We ran PBEsol on Zr5Ru3 (space group #123) (-0.75% uniaxial strain along [110]) and found that its DOS within ~0.2 eV of E_F is 0.705 states/eV per atom, its strain energy is 0.508 meV per atom and its axial stress under uniaxial loading (tensile positive) is -1.179 GPa.
We ran PBEsol on LaPd4Zn (space group Cmmm) (-3% biaxial strain in the (100) plane) and found that its DOS within ~0.2 eV of E_F is 0.366 states/eV per atom, its strain energy is 23.08 meV per atom and its average in-plane normal stress (+ tensile, − compressive) is -7.145 GPa.
When WHf3Te8 (space group P-6m2) is calculated with LDA, the DOS within ~0.4 eV of E_F is 0.391 states/eV per atom.
When MgZnPoTe (space group #9) is calculated with PBEsol, the bulk modulus is 39 GPa.